{"compound": "B-doped Σ5 (001) twist grain boundary in bcc Mo", "system": "one solute atom per 0.99 nm²", "method": "RPBE", "remark": "the same calculation in r2SCAN missed its lab check", "minimum segregation energy over all sites, relative to an interstitial site in bulk Mo (negative if bound) [eV]": -3.17}
{"compound": "boron at the coincidence-lattice interface between the (110) face of Mo and the (001) face of TiN", "system": "one solute atom per 0.84 nm², matched at 12:10 surface cells, rotated by 26.2°, TiN strained by -1.9% and -4.1%", "method": "DFT (PBEsol)", "remark": "not checked against measurements; an idealized interface, with no sites tried inside the TiN", "minimum segregation energy over all sites, relative to an interstitial site in bulk Mo (negative if bound) [eV]": -4.05}
{"compound": "N at the Mo(110)/α-quartz SiO2(0001) coincidence interface with O-terminated SiO2", "system": "one solute atom per 1.19 nm², matched at 17:6 surface cells, rotated by 4.7°, SiO2 strained by -0.9% and -4.3%", "method": "DFT (PBEsol)", "remark": "not checked against measurements; an idealized interface, with no sites tried inside the SiO2; the partner has distorted", "minimum segregation energy over all sites, relative to an interstitial site in bulk Mo (negative if bound) [eV]": -1.53}
{"compound": "O at the Mo(110)/N-terminated wurtzite AlN(000-1) coincidence interface", "system": "substituting for Mo 1.7 Å from the interface plane, one solute atom per 0.84 nm², matched at 6:5 surface cells, rotated by 19.5°, AlN strained by 1.4% and -0.6%", "method": "DFT (r2SCAN)", "remark": "not checked against measurements; an idealized interface, with no sites tried inside the AlN; a lower, rearranged form isn't counted; the solute relaxes over 1 Å off that site", "segregation energy with respect to the interstitial solute in bulk Mo (negative if bound) [eV]": -2.10}